{"formula": "PtAg2Cu4", "sg": "R3m", "xc": "MACE-MPA-0 (machine-learned potential)", "polycrystalline shear modulus in the Voigt-Reuss-Hill approximation [GPa]": 42.91, "aggregate Young's modulus Y (VRH) [GPa]": 115.6, "elastic constant C11 [GPa]": 211.1, "elastic constant C12 [GPa]": 102.5, "elastic constant C13 [GPa]": 79.27, "elastic constant C33 [GPa]": 196.7}